First-principles data

DFT-PBEsol run on Ni5Sb [Cmmm] finished: E_f = -0.10 eV/atom